DFT results

| crystal | symmetry | method | result |
|---|---|---|---|
| MgAg<sub>3</sub>Zn<sub>2</sub> | Cmmm, orthorhombic | r²SCAN | CIELAB lightness L* 84; CIE 1976 a* coordinate 5; CIE b* 2; chroma (C*<sub>ab</sub>) 6 |
| K2NpHfO6 | Fm-3m | r²SCAN+U | shortest Np–O distance 2.07 Å; shortest Hf–O distance 2.08 Å; shortest K–O distance 2.94 Å |